Crystal  Space group  Method  Result
CsCaVO4  P21/m  r2SCAN shifted to the HSE06 gap  refractive index at 589 nm (along b) 1.77; refractive index at 589 nm (nearly perpendicular to the ab plane) 1.80; refractive index at 589 nm (at 3° from a) 1.86
C10H8Cl2N2O3S2Sb2  P-1  r2SCAN+rVV10  mean Bader basin volume (Cl) 35.0 Å³